Calculated properties

AuRhCu2 (space group P4/mmm, #123) was studied in HISS (remark: doubtful: it relaxed to a cell whose proportions differ from the given one's by over 8%), where its bulk modulus equals 168 GPa. CaNbNO2 (space group I4cm, #108) (at the lattice parameters of SrNbNO2) was studied in DFT (PBEsol), where its maximum zone-centre vibrational frequency of the computational cell equals 888.5 cm^-1.